Simulation summary

formula	space group	method	bulk modulus [GPa]
IrPO4	#74	r²SCAN	129